Formula; Space group; Case; Theory; Remark; Result
amorphous In-Ga-Zn oxide (In:Ga:Zn = 4:1:1); -; 48 In atoms, defect-free, quenched sample 3; r2SCAN; "such values missed their lab check, which had only other elements; a learned potential made the glass"; "average magnitude of the ¹¹⁵In quadrupole coupling constant C_Q over all In atoms 208 MHz; mean abs(C_Q) of ¹¹⁵In (17 sites, In–O CN = 5) 242 MHz; mean abs(C_Q) of ¹¹⁵In (29 sites, In–O CN = 6) 188 MHz"
D019 Mg0.25Cd0.75; -; r2SCAN-relaxed structure; HSE06 + Boltzmann transport with a constant mean free path; the same calculation in r2SCAN missed its lab check; "apparent Hall density at T = 295 K based on the magnitude of the average RH 5.19 ×10²² cm⁻³; Hall mobility at 295 K divided by the mean free path in nm 0.882 cm² V⁻¹ s⁻¹"
freestanding ZrO2 thin film with (111) surfaces and 4 cation layers derived from the cubic P-43m structure; -; clean surface, symmetry-constrained; r2SCAN+rVV10; "not checked against measurements; keeps its phase only while its symmetry is held"; "vertical distance from cation layer 1 to cation layer 2, counted from the face where the vacuum level is higher 2.896 Å; vertical distance from cation layer 2 to cation layer 3, counted from the face where the vacuum level is higher 2.950 Å; vertical distance from cation layer 3 to cation layer 4, counted from the face where the vacuum level is higher 2.895 Å"
gas-phase reaction Ta(NEt2)5 → TaH(NEt2)4 + EtN=CHMe; -; -; PBE0-D3(BJ); not checked against measurements; "reaction enthalpy ΔHr at T = 298 K 121.1 kJ/mol; ΔrS(298 K, 1 bar) 227 J/(mol K)"
amorphous Si3N4 film surface with NH2 and NH site densities of 4.3 and 4.3 nm⁻², respectively; -; tricarbonyl(cycloheptatriene)molybdenum adsorbed, 1.16 nm² periodic slab model; transition-state theory on ωB97M-V//r2SCAN+rVV10; "not checked against measurements; one patch of a glass that a learned potential made; the slab has a lower form"; "Arrhenius activation energy of molecular desorption at 250 °C 0.85 eV; log10 k_des (k_des in s⁻¹) for desorption of the intact molecule at 150 °C 7.6; log10 k_des (k_des in s⁻¹) for desorption of the intact molecule at 250 °C 9.5; log10 k_des (k_des in s⁻¹) for desorption of the intact molecule at 350 °C 10.9; log10 k_des (k_des in s⁻¹) for desorption of the intact molecule at 450 °C 11.8"
indium gallium zinc oxide; P2/m; indium–oxygen divacancy, Ga and Zn ordered in rows, charge 0, spin 1/2, on the In site with 6 O at a mean 2.19 Å and the O site with 3 In and 1 Zn at a mean 2.12 Å, about Cs symmetry, nucleus: In with 6 O at 2.12 to 2.28 Å, 3.99 Å from the atom with the most spin, mean of 2 alike; DD-PBE0 on HSE06 geometries; -; "CQ(¹¹⁵In) -137 MHz; N↑ − N↓ in the atom's Voronoi cell 0.000 electrons"
gaseous CI3; -; name: triiodomethyl radical; ωB97M-V//ωB97X-D3(BJ); -; "ΔE_relax (cation, neutral geometry → cation geometry) -0.05 eV; anion energy change on optimisation from the neutral molecule's geometry -0.96 eV"
Ge-Ge bond cleavage by F⁻ in the germanium cluster model Ge(GeH3)2(OH)-GeH3 in water; -; direct mechanism with no adduct intermediate, 3 additional explicit waters, etchant concentration 1 mol/L; PBE0-D3(BJ)/SMD//B3LYP-D4; this method missed its lab check; "Gibbs free energy of association of the separated reactants into the reactant complex at 25 °C 24.5 kJ/mol; ΔG of the intermediate vs. separated reactants (bond broken, new group bound to the center, 25 °C) 116.1 kJ/mol; Gibbs free energy of the second transition state (H transfer) relative to the separated reactants at 25 °C 129.1 kJ/mol; ΔG(separated reactants → product complex) at 25 °C 67.7 kJ/mol"
interstitial O in amorphous In-Ga-Zn oxide (In:Ga:Zn = 1:2:1); -; at a site where it rests at charge 0 as a peroxide ion, with O bonded to Ga at 1.91 Å, Zn at 1.94 Å, and O bonded to Ga at 1.87 Å; HSE06 (relaxed in HSE06); "a learned potential made the glass; not checked against measurements, and a related check on crystals missed; one site in one model"; correlation energy U -0.31 eV
the asymmetric 43.2° grain boundary (5 -8 4)/(-10 -2 1) (Σ35) in fcc Al; -; -; LAK + Landauer transport; "the same calculation in r2SCAN missed its lab check; a lower structure may exist"; "area-normalized resistance 0.374 fΩ m²; average electron reflection coefficient, incident from the (5 -8 4) grain 33.3 %; average electron reflection coefficient, incident from the (-10 -2 1) grain 35.5 %; Landauer conductance per unit cross-sectional area 0.9190 ×10¹⁵ S/m²"
CH3CO* → CH3* + CO* on Mo(110); -; -; harmonic transition-state theory on rev-vdW-DF2; this method missed its lab check on barriers; "log10(k1/s⁻¹), forward step, T = 200 °C -0.6; log10(k1/s⁻¹), forward step, T = 300 °C 1.9; log10(k1/s⁻¹), forward step, T = 400 °C 3.6; log10 kb (s⁻¹ per site, unit coverages) at 300 °C 0.5"
Ir(111), with a quarter layer of O in fcc hollows (2×2); -; N atom (bonded to 2 N, and to Ir of the surface) of intact adsorbed benzotriazole, coverage 0.98 per nm²; r2SCAN on r2SCAN+rVV10 geometries; -; "N Bader charge (ground state) -0.17 e; atoms-in-molecules (AIM) charge on N with the core vacancy present and its charge counted -0.49 e; Bader electron gain ΔN of the adsorbate in response to core ionization (overestimates the transferred charge) 0.83"
gas-phase ion-pair formation e⁻ + Sc(MeCp) → Sc⁺ + MeCp⁻ + e⁻; -; -; B2GP-PLYP-D3(BJ)//ωB97X-D3(BJ); not checked against measurements; thermodynamic threshold (T = 0 K) 8.25 eV
adsorbed SiCl + adsorbed H → adsorbed HCl + adsorbed Si over W(110); -; -; rev-vdW-DF2; "this method missed its lab check; only an estimate, as no saddle converged"; ETS − EIS, with the reactants adsorbed separately as the initial state 2.30 eV
Si-O bond breaking by NH3 in the water-solvated Si(CH3)3-OSiH3 cluster model of a low-permittivity organosilicate; -; associative attack at 1 molar etchant, with 3 more water molecules included explicitly; LC-ωPBE-D3(BJ)/SMD//B3LYP-D4; "this method missed its lab check; the change with temperature is unreliable"; log10 of the Eyring rate constant per bond (s⁻¹) at 80 °C and 1 M etchant -5.2
4H-SiC; P63mc; interstitial Ni, 4H polytype, neutral; r2SCAN; -; "on-site force constant of Ni along the softest direction 13.5 eV/Å²; intermediate principal value of the onsite force-constant tensor Φii of the nickel atom 13.8 eV/Å²; largest eigenvalue of the on-site force-constant matrix of Ni 13.8 eV/Å²"
pristine Cu(111); -; "bis(ethylcyclopentadienyl)ruthenium adsorbed on a full inhibitor layer of iodoethane (bound by EtI → C2H5* + I*; 2.7 per nm²), less one molecule per cell,, 1.48 nm² periodic slab model"; r2SCAN+rVV10; -; "closest approach of the molecule's C to any surface Cu atom 2.59 Å; elevation of the precursor's Ru above the highest non-hydrogen atom of the undisturbed layer 1.9 Å; q_Bader of the adsorbed molecule 0.01 e"
the gas-phase reaction [GaMe2(SMe)]2 → 2 GaMe2(SMe); -; -; a collision-limit estimate on ωB97M-V//PBE0-D3(BJ); not checked against measurements; "maximum possible log10 k∞ at 200 °C, k∞ in s⁻¹ 5.0; maximum possible log10 k∞ at 300 °C, k∞ in s⁻¹ 7.5; maximum possible log10 k∞ at 400 °C, k∞ in s⁻¹ 9.3"
amorphous gallium zinc oxide with an atomic Ga:Zn ratio of 1:1; -; "Ga atom (bonded to 4 O; 3.88 Å from the defect) at interstitial H (charge +1; as a hydroxyl; nearest metals Ga at 2.3 Å, Zn at 2.3 Å, Ga at 2.4 Å, Ga at 2.6 Å and Zn at 2.8 Å)"; LAK on r2SCAN geometries; "such values missed their lab check; a learned potential made the glass; the sign means little, as η is near 1"; C_Q (e²qQ/h) of ⁷¹Ga 7.7 MHz
the gas-phase dissociative ionization e⁻ + Si(OH) → Si + OH⁺ + 2 e⁻; -; -; CCSD(T)//ωB97X-D3(BJ); not checked against measurements; thermodynamic threshold (T = 0 K) 17.95 eV
splitting of chemisorbed Rh(CH2CHCHCH2) into a rhodium adatom and adsorbed CH2CHCHCH2 on Rh(111); -; -; harmonic transition-state theory on rev-vdW-DF2; "this method missed its lab check on barriers; the saddle has no imaginary mode on a rigid slab"; "log10(k1/s⁻¹), forward step, T = 200 °C 8.3; log10(k1/s⁻¹), forward step, T = 300 °C 9.0; log10(k1/s⁻¹), forward step, T = 400 °C 9.4; log10 kb (s⁻¹ per site, unit coverages) at 300 °C 10.3"
amorphous Ga-Zn oxide (Ga:Zn = 2:1); -; "Zn atom (bonded to 4 O; to 5 O without the defect; 2.57 Å from the defect) at an O vacancy (charge +2; the missing O was bonded to 2 Ga and 2 Zn; nearest metals Ga at 1.8 Å, Zn at 2.3 Å, Zn at 2.6 Å, Ga at 2.6 Å and Zn at 3.0 Å)"; r2SCAN; "such values missed their lab check; a learned potential made the glass; includes a lasting rearrangement of the glass"; "⁶⁷Zn NQCC (C_Q) 23.2 MHz; electric-field-gradient (EFG) asymmetry η 0.56"
an interstitial O2 molecule in amorphous In-Ga oxide (In:Ga = 1:1); -; at a site beside a void where it rests at charge 0 as a triplet O2 molecule, with O bonded to no metal, and O bonded to no metal, Fermi level at the conduction band minimum, against O2 gas; HSE06 (relaxed in HSE06); "a learned potential made the glass; not checked against measurements, and a related check on crystals missed; without dispersion; one site in one model; includes a lasting rearrangement of the glass"; defect formation energy, q = -2 -0.65 eV
bare buckled-dimer Si(100), p(2×2) cell, following hydrogen adsorption to 10.2 × 10¹⁴ cm⁻²; -; reaction 1/2 H2(g) → H(surface), in-plane supercell area: 1.18 nm2; r2SCAN+rVV10; "this method missed its lab check on metals; a rebuilt layer, which a real surface needn't reach"; "average reaction energy from zero to this coverage -0.76 eV; avg. reaction energy, initial coverage 8.5 nm⁻², final coverage as stated -0.15 eV"
monoclinic HfO2(001) sandwiched between Ti3AlC(001) electrodes; -; "Ti atom (bonded to 1 C at 2.20 Å, 2 O at 2.21 to 2.51 Å and 2 Al at 2.64 to 2.93 Å; 0.3 Å outside the electrode's outer plane) in a stack"; LAK ΔSCF on r2SCAN geometries; "atoms' shifts narrowly missed their lab check; one small model of the interface; the stack's own moments are left out"; "BE(Ti 2p3/2) from the Fermi level after calibration against a single measured line 454.71 eV; Ti 2p binding energy shift relative to the average peak position in the electrode interior 0.60 eV"
alpha-quartz SiO2; P3221; interstitial O, charge +1, spin 1/2, about C1 symmetry, nucleus: O with 2 Si at 1.58 to 1.64 Å, 3.59 Å from the atom with the most spin; HSE06; -; "a_iso(¹⁷O) -0.78 MHz; ¹⁷O dipolar hyperfine coupling T (A∥ = a_iso + 2T) -4.19 MHz; ¹⁷O nuclear quadrupole coupling e²Qq/h -5.28 MHz; EFG asymmetry (Vxx − Vyy)/Vzz 0.26; N↑ − N↓ in the atom's Voronoi cell 0.020 electrons; p-orbital spin population in the atom's PAW sphere 0.018 electrons"
elementary step MoF6* + SiH3* → MoF5* + SiH3F* on Si-terminated Mo3Si(110); -; -; RPBE//rev-vdW-DF2; this method puts whole depositions too far uphill; surface reaction energy ΔE, each adsorbate in its own cell -1.05 eV
α-PbO2-type TiO2 with 2 Sc and 2 Ta both substituting for Ti per 8 formula units; -; lowest-energy configuration found, zero stress; PBEsol; "the same calculation in r2SCAN+rVV10 missed its lab check; these methods wrongly put other TiO2 phases below rutile; the α-PbO2-type cell's phonons weren't tested"; energy relative to rutile -59.9 meV per formula unit
Ti; P63/mmc; in tension along [0001], other stresses relaxed; PBEsol; "the same calculation in r2SCAN missed its lab check; in r2SCAN the structure is unstable, or nearly so, even before it's strained; another distortion may set in much earlier; sensitive to the electronic smearing; earlier instabilities weren't tested"; theoretical tensile strength, taken at the first true-stress peak 25.8 GPa
gaseous TeCl(NMe2); -; name: chloro(dimethylamido)tellurium; binary-encounter-Bethe (BEB) theory on Hartree-Fock orbitals with an ωB97M-V threshold; not checked against measurements; "Maxwellian electron-impact ionization rate coefficient at Te = 2 eV 7e-16 m³/s; Maxwellian electron-impact ionization rate coefficient at Te = 3 eV 4.5e-15 m³/s; Maxwellian electron-impact ionization rate coefficient at Te = 5 eV 2.5e-14 m³/s; Maxwellian electron-impact ionization rate coefficient at Te = 10 eV 1.2e-13 m³/s"
alpha-aluminium oxide; -; migration of the Ge_Al–v_Al pair, path: the lowest for long-range travel within one plane, charge -2; r2SCAN; "a rival form or path lies close; not checked against measurements"; "migration volume (positive if pressure raises the barrier) 2.0 Å^3; ∂Em/∂ε_biax in the (001) plane, tensile strain positive 78 meV/%; (∂Em/∂ε)_min over orientations, uniaxial stress along [100], tension positive -19 meV/%; maximum strain derivative of the migration barrier over orientations, uniaxial stress along [100] (tensile strain positive) 71 meV/%"
loss of CO from gas-phase Fe(C2H4)(CO)4⁺ to form Fe(C2H4)(CO)3⁺; -; -; ωB97M-V//ωB97X-D3(BJ); "not checked against measurements; far from the other functionals; the double hybrid and the other functionals disagree; a ground state's spin is unsure"; dissociation energy (T = 0 K) 0.61 eV